Crystal & Case & Theory & Remark & Adsorption energy for molecular (undissociated) adsorption, negative if favorable [eV] \\
\hline
amorphous HfO2 with 6.7 OH per nm² & bis(tert-butylimido)bis(dimethylamido)molybdenum adsorbed, 2.39 nm² cell & ωB97M-V//r²SCAN+rVV10 & not checked against measurements; one patch of a glass that a learned potential made & -1.87 \\
amorphous SiO2 with 4.1 OH per nm² & tris(methylcyclopentadienyl)yttrium adsorbed on a full inhibitor layer of (dimethylamino)trimethylsilane (bound by SiMe3(NMe2) + H* → SiC3H9* + C2H7N; 2.8 per nm²), 1.45 nm² cell & HSE06-D3(BJ)//r²SCAN+rVV10 & not checked against measurements; one patch of a glass that a learned potential made; the slab has a lower form & -0.81 \\
clean Cu(111) & bis(ethylcyclopentadienyl)ruthenium adsorbed on a full inhibitor layer of 1-hexene (bound by BuCHCH2 → C6H11* + ½ H2; 2.7 per nm²), 1.48 nm² surface unit cell & rev-vdW-DF2//r²SCAN+rVV10 & not checked against measurements & -0.77 \\
bare W(110) & SiH3(NSi2H6) adsorbed on a full inhibitor layer of aniline (bound by aniline → C6H6N* + ½ H2; 2.7 per nm²), less one molecule per cell,, 1.48 nm² cell & r²SCAN+rVV10 & not checked against measurements & -3.78 \\
TiN(111) capped by 1 ML O in the next-layer N positions, with one in three O bearing H & tricarbonyl(trimethylenemethane)ruthenium adsorbed on a full inhibitor layer of 3-hexyne (bound by hexyne + H* → C6H11*; 3.1 per nm²), less one molecule per cell,, 1.62 nm² surface unit cell & optB88-vdW//r²SCAN+rVV10 & not checked against measurements & -0.65 \\
clean Ru(10-10) & RuO4 adsorbed, 0.92 nm² surface unit cell & rev-vdW-DF2//r²SCAN+rVV10 & this method missed its lab check on desorption; a bond of the adsorbed molecule is much longer than in the gas; its electronic state is in doubt; r2SCAN+rVV10's magnetism here may be an artefact & -7.13 \\